Simulation summary

When AlB₄N₅ in I4̄ (6 GPa) is calculated with DD-RSH-CAM, the calculated minimum direct band gap is 6.955 eV.
When Sr₂BiI in R3̄m is calculated with vdW-DF-cx, the calculated minimum direct band gap is 1.190 eV.
When K2NaIrF6 in Fm-3m is calculated with SCAN, the calculated minimum direct band gap is 2.983 eV.
We ran HSE06 hybrid DFT on CsAu₂F₃ in Immm (remark: doubtful: it relaxed to a cell whose proportions differ from the given one's by over 8%) and found that its calculated minimum direct band gap is 2.508 eV.
We ran HSE06 hybrid DFT on LiLuAg2P2 in P-3m1 (on the lattice of LiLaAg2P2) and found that its calculated minimum direct band gap is 0.924 eV.
When ordered Si₀.₅Ge₀.₅ in P6̄m2 is calculated with DFT-LDA, the calculated minimum direct band gap is 0.468 eV.
We ran SCAN0 on FrCsAt₂ in P4/mmm (+0.8% isotropic strain within the (001) plane) and found that its calculated minimum direct band gap is 4.480 eV.
When Ga₄SnSb₂Te in I4̄2m (4 GPa) is calculated with DFT-LDA, the calculated minimum direct band gap is 0.574 eV.